[r2SCAN] Ta₂FePt (P4/mmm): magnitude of the Fe spin magnetic moment with spin-orbit coupling = 1.62 Bohr magnetons
[r2SCAN] CoIr₃ (P4/mmm): magnitude of the Co spin magnetic moment with spin-orbit coupling = 1.90 Bohr magnetons, magnitude of the Ir spin magnetic moment with spin-orbit coupling = 0.18 Bohr magnetons, net spin moment with SOC = 2.03 μB per formula unit
[r²SCAN+rVV10] KNiUTe3 (Cmcm): magnitude of the Ni spin magnetic moment with spin-orbit coupling = 0.80 Bohr magnetons, magnitude of the U spin magnetic moment with spin-orbit coupling = 2.00 Bohr magnetons
[r2SCAN] CoIrZnGa (F4̄3m): magnitude of the Co spin magnetic moment with spin-orbit coupling = 1.33 Bohr magnetons
[r²SCAN+U] K₂PuF₆ (Immm): magnitude of the Pu spin magnetic moment with spin-orbit coupling = 3.39 Bohr magnetons, net spin moment with SOC = 3.85 μB per formula unit
[r2SCAN] Cs₃Ba₂PuO₆ (C2/m): magnitude of the Pu spin magnetic moment with spin-orbit coupling = 2.60 Bohr magnetons
[r²SCAN+rVV10] ScCmCl₆ (C2): magnitude of the Cm spin magnetic moment with spin-orbit coupling = 6.50 Bohr magnetons, net spin moment with SOC = 6.84 μB per formula unit
[r2SCAN] ordered HfCoIrGa₀.₅Al₀.₅ (P4̄m2): magnitude of the Co spin magnetic moment with spin-orbit coupling = 1.46 Bohr magnetons
[r²SCAN+U+rVV10] Tl₅CoCl₈ (I4̄m2): magnitude of the Co spin magnetic moment with spin-orbit coupling = 2.82 Bohr magnetons
[r²SCAN+U+rVV10] RbPuTiBr6 (Cc): magnitude of the Pu spin magnetic moment with spin-orbit coupling = 4.68 Bohr magnetons, magnitude of the Ti spin magnetic moment with spin-orbit coupling = 1.61 Bohr magnetons, net spin moment with SOC = 6.86 μB per formula unit
[r2SCAN] Cs₃Re₂SF₁₀ (I4/mmm): magnitude of the Re spin magnetic moment with spin-orbit coupling = 0.67 Bohr magnetons
[r2SCAN] HfNiRu2B (P4/mmm): magnitude of the Ni spin magnetic moment with spin-orbit coupling = 0.38 Bohr magnetons, magnitude of the Ru spin magnetic moment with spin-orbit coupling = 0.33 Bohr magnetons, net spin moment with SOC = 0.97 μB per formula unit